DFT results

compound & symmetry & system & theory & remark & formation energy [eV] \\
\hline
triclinic IrLi$_{3}$O$_{4}$ & P$\bar{1}$ & V$_{\mathrm{O}}^{0}$ (next to 1 Ir and 5 Li), 32-atom cell, chemical potentials of the pure elements & DFT (PBEsol) & - & 3.3 \\
IrNiSi & P4/nmm & neutral Si-on-Ni antisite, 24-atom cell, from the pure elements & DFT (PBEsol) & - & 0.0 \\
Hf2Te3 & R-3 & neutral Hf vacancy (8-fold site), 30-atom cell, Te-rich & hybrid DFT (HSE06) & doubtful: it includes the strain energy of another functional's geometry & -2.3 \\
tetragonal In$_{4}$AuPd & P4/mmm & Pd$_{\mathrm{Au}}^{0}$, 24-atom cell, chemical potentials of the pure elements & PET-MAD-S 1.6 (machine-learned potential) & - & -0.5 \\
ScLuS$_{2}$Br$_{2}$ & - & V$_{\mathrm{Lu}}^{0}$ in a sheet, 36-atom cell, chemical potentials of the pure elements & r2SCAN+D3(BJ) & doubtful: it includes the strain energy of another functional's geometry & 10.4 \\
trigonal W$_{2}$Se$_{3}$Te & P3m1 & V$_{\mathrm{W}}^{0}$ (site 3 of 4), 36-atom cell, chemical potentials of the pure elements & rev-vdW-DF2 & - & 3.2 \\
monoclinic Sn$_{3}$Si$_{5}$ & Pm & V$_{\mathrm{Si}}^{0}$ (site 5 of 5), Sn-rich limit, 32-atom supercell & hybrid DFT (HSE06) & doubtful: it includes the strain energy of another functional's geometry & 3.3 \\
PbAl2ZrO6 & R3 & neutral Zr-on-Pb antisite, 70-atom cell, from the pure elements & hybrid DFT (HSE06) & doubtful: it includes the strain energy of another functional's geometry & -1.2 \\
trigonal Al$_{3}$FeTi$_{3}$Si$_{2}$ & P31m & Fe$_{\mathrm{Ti}}^{0}$, 27-atom cell, chemical potentials of the pure elements & DFT (PBEsol) & - & 1.7 \\
orthorhombic CuIrB & Fdd2 & Ir$_{\mathrm{B}}^{0}$, 24-atom cell, chemical potentials of the pure elements & DFT (PBEsol) & - & 4.3 \\
trigonal Mo$_{2}$WCr$_{3}$C$_{6}$ & P3m1 & V$_{\mathrm{Mo}}^{0}$ (site 1 of 2), 48-atom cell, chemical potentials of the pure elements & optB86b-vdW & doubtful: it includes the strain energy of another functional's geometry & 5.8 \\
tetragonal BiIn$_{4}$Te$_{3}$ & I4/mmm & Te$_{\mathrm{Bi}}^{0}$, 32-atom cell, chemical potentials of the pure elements & PET-OMat-S (machine-learned potential) & - & -0.7 \\
tetragonal Cu$_{2}$NbZr$_{3}$ & P4/mmm & V$_{\mathrm{Cu}}^{0}$, 24-atom cell, chemical potentials of the pure elements & DFT (PBEsol) & - & 1.3 \\
orthorhombic B$_{4}$PAs$_{2}$Sb & Pmm2 & As$_{\mathrm{Sb}}^{0}$, 32-atom cell, chemical potentials of the pure elements & TPSS & doubtful: it includes the strain energy of another functional's geometry & -1.2 \\
tetragonal Al$_{3}$Rh$_{4}$Ti & P4/mmm & V$_{\mathrm{Al}}^{0}$ (site 3 of 3), 32-atom cell, chemical potentials of the pure elements & r2SCAN+rVV10 & - & 2.1 \\
Ti2Te3 & R-3 & neutral Ti vacancy (6-fold site), 30-atom cell, Te-rich & r2SCAN+SOC & doubtful: it includes the strain energy of another functional's geometry & -0.5 \\